[DD-RSH-CAM] FeSi-type RuSi, Mn_i defect (remark: a lower state may be missing; a charge may not be stable; this method missed its lab check): highest stable charge = 2 e
[DD-RSH-CAM] ordered GeSe0.25S0.75 (space group P-1), Al_Ge defect, an ordered alloy, on the 2i site with 3 S neighbours at a mean 2.44 Å (remark: this method missed its lab check): highest stable charge = 1 e, lowest stable charge = -1 e
[r²SCAN with HSE06 band edges] ordered ZnSe0.25S0.75 (space group P-43m), Gd_Zn defect, an ordered alloy (remark: a charge may not be stable; the carriers may be the host's own; a further charge may be stable; this method missed its lab check): highest stable charge = 1 e
[dielectric-dependent range-separated hybrid r²SCAN] Ta_S defect in a free-standing 2H-WS2 monolayer (remark: a charge is only barely stable): highest stable charge = 1 e, lowest stable charge = -1 e
[HSE06] m-HfO2, Ba_Hf defect (remark: a charge may not be stable; a further charge may be stable): highest stable charge = 2 e
[DD-RSH-CAM] ordered Hf0.5Zr0.5O2 (space group P21), Br_O defect, an ordered alloy, on the 2a site with 2 Zr + 1 Hf + 1 O neighbours at a mean 2.21 Å (remark: the carriers may be the host's own; a further charge may be stable; this method missed its lab check): highest stable charge = 1 e, lowest stable charge = -1 e
[r²SCAN with HSE06 band edges] cubic perovskite SrTiO3, Er_Ti defect (remark: this method missed its lab check): highest stable charge = 1 e, lowest stable charge = -1 e
[DD-RSH-CAM] ordered Ga0.875Al0.125As (space group F-43m), Ta_i defect, an ordered alloy (remark: a lower state may be missing; this method missed its lab check): highest stable charge = 2 e, lowest stable charge = 0.00 e
[DD-RSH-CAM] ordered Ga0.75Al0.25P (space group P-43m), Sn_Al defect, an ordered alloy (remark: a further charge may be stable; this method missed its lab check): highest stable charge = 1 e, lowest stable charge = 0.00 e
[r²SCAN with HSE06 band edges] orthorhombic SrBi2Ta2O9 (space group Cmc21), Cr_Bi defect (remark: a further charge may be stable; this method missed its lab check): highest stable charge = 3 e, lowest stable charge = -1 e
[dielectric-dependent range-separated hybrid r²SCAN] Cl_S (inner site) in free-standing monolayer TiS3: highest stable charge = 1 e, lowest stable charge = 0.00 e
[DD-RSH-CAM] MgAl2O4 spinel, Pd_Mg defect (remark: the carriers may be the host's own; a charge may not be stable): highest stable charge = 3 e
[HSE06] ordered AlSb0.5As0.5 (space group P-4m2), Si_Al defect, an ordered alloy (remark: this method missed its lab check): highest stable charge = 1 e, lowest stable charge = 0.00 e
[r²SCAN+rVV10 with HSE06 band edges] BiSbTe3 (space group P2/m), W_i defect, an ordered alloy (remark: a lower state may be missing; a further charge may be stable; a charge may not be stable; this method missed its lab check): highest stable charge = 3 e
[r²SCAN with HSE06 band edges] Al7BN8 (space group Cm), Ba_Al defect, an ordered alloy, on the 4b site with 4 N neighbours at a mean 1.90 Å (remark: a lower state may be missing; this method missed its lab check): highest stable charge = 3 e, lowest stable charge = -1 e
[HSE06] ordered InAs0.25P0.75 (space group P-43m), I_P defect, an ordered alloy (remark: a further charge may be stable): highest stable charge = 2 e, lowest stable charge = 0.00 e
[r²SCAN with HSE06 band edges] Pb2ZrTiO6 (lead zirconium titanium oxide) (space group R3m), P_O defect, on the 9b site with 1 Zr + 1 Ti + 1 Pb neighbours at a mean 2.19 Å (remark: this method missed its lab check): highest stable charge = 7 e
[HSE06] body-centered tetragonal NbO2 (space group I41/a), P_O defect, on the 16f site with 3 Nb neighbours at a mean 2.04 Å (remark: a lower state may be missing; not checked against measurements): highest stable charge = 1 e, lowest stable charge = -1 e
[DD-RSH-CAM] rhombohedral LaAlO3 (space group R-3c), Bi on Al's site (remark: a further charge may be stable): highest stable charge = 2 e, lowest stable charge = 0.00 e
[HSE06] antimonselite (Sb2Se3), P_Se defect, on the 4c site with 3 Sb neighbours at a mean 2.87 Å (remark: not checked against measurements): highest stable charge = 1 e, lowest stable charge = -1 e
[dielectric-dependent range-separated hybrid r²SCAN] an adatom of N on free-standing monolayer MoSi2N4: highest stable charge = 1 e, lowest stable charge = -1 e
[DD-RSH-CAM] luzonite Ga0.75Al0.25As (space group P-43m), Fe_i defect, an ordered alloy (remark: a lower state may be missing; this method missed its lab check): highest stable charge = 2 e, lowest stable charge = 0.00 e
[DD-RSH-CAM] wurtzite InN (space group P63mc), Pt_i defect (remark: a lower state may be missing; a further charge may be stable; this method missed its lab check): highest stable charge = 2 e, lowest stable charge = 0.00 e
[HSE06] ordered In0.75Al0.25As (space group P-43m), Au_Al defect, an ordered alloy (remark: a lower state may be missing): highest stable charge = 1 e
[HSE06] cubic La2O3, B_O defect (remark: a further charge may be stable): highest stable charge = 5 e
[DD-RSH-CAM] zinc-blende ZnS, As_i defect (remark: a lower state may be missing; a further charge may be stable; the guest may have taken a host atom's site; this method missed its lab check): highest stable charge = 3 e
[r²SCAN+rVV10 with HSE06 band edges] rhombohedral Bi2Se3 (space group R-3m), Pb on Bi's site (remark: this method missed its lab check): highest stable charge = 0.00 e, lowest stable charge = -1 e
[DD-RSH-CAM] ordered GeSe0.75S0.25 (space group P-1), Mg_i defect, an ordered alloy (remark: a further charge may be stable; a lower state may be missing; this method missed its lab check): highest stable charge = 2 e
[DD-RSH-CAM] ordered Mg0.5Zn0.5Se (space group P-4m2), K_i defect, an ordered alloy (remark: the carriers may be the host's own; a lower state may be missing; a further charge may be stable; this method missed its lab check): highest stable charge = 1 e, lowest stable charge = 0.00 e
[HSE06] a vacancy of Mo beside O on Te's site in free-standing monolayer 2H-MoTe2 (remark: a charge is only barely stable): highest stable charge = 1 e, lowest stable charge = -2 e
[HSE06] InAl7N8 (space group Cm), Ce on Al's site, an ordered alloy, on the 2a site with 4 N neighbours at a mean 1.91 Å (remark: not checked against measurements): highest stable charge = 1 e, lowest stable charge = 0.00 e
[r²SCAN+rVV10 with HSE06 band edges] α-As2Se3, Gd_As defect, on the 4e site with 3 Se neighbours at a mean 2.42 Å (remark: a further charge may be stable): highest stable charge = 2 e, lowest stable charge = 0.00 e